First-principles data

interstitial H in a non-crystalline In-Ga-Zn mixed oxide (In:Ga:Zn = 1:1:4 by moles of metal) (site average) was studied in r2SCAN (remark: a learned potential made the glass; not checked against measurements; the RPA puts such levels lower in energy), where its +1/-1 charge-state transition level measured downward from the CBM (non-hydride configurations excluded at -1) equals -0.99 eV.
the F_O defect in amorphous Ga2O3 (in place of an O atom that had three Ga nearest neighbors at 1.83, 1.91 and 1.92 Å) was studied in r2SCAN (remark: a learned potential made the glass; not checked against measurements; one site in one model; the ion has left its site, so it's more like an interstitial near a neutral vacancy), where its charge-state transition level (1+/1-) under the CBM equals -0.25 eV.
interstitial H in a non-crystalline In-Ga-Zn mixed oxide (In:Ga:Zn = 4:2:3 by moles of metal) (168-atom supercell, sample 2) was studied in HISS (remark: a learned potential made the glass; not checked against measurements), where its E_c − E(+1/-1) between the ground-state sites of the two charge states (q = -1: hydride only) equals -0.58 eV and its trap depth below E_C of the (+1/-1) level, with the energetically preferred site taken for each charge equals -0.49 eV.
substitutional N at the O site in low-density amorphous InGaZnO4 (ρ = 5.24 g/cm³) (parent site O, CN = 3: Ga (1.82 Å), In (2.15 Å), In (2.19 Å)) was studied in HSE06 (relaxed in HSE06) (remark: a learned potential made the glass; not checked against measurements, and a related check on crystals missed; one site in one model), where its charge-state transition level (1+/0) under the CBM equals 1.44 eV, its charge-state transition level (0/1-) under the CBM equals 0.47 eV, its charge-state transition level (1+/1-) referenced to the VBM equals 1.68 eV, its charge-state transition level (1+/0) referenced to the VBM equals 1.20 eV and its charge-state transition level (0/1-) referenced to the VBM equals 2.17 eV.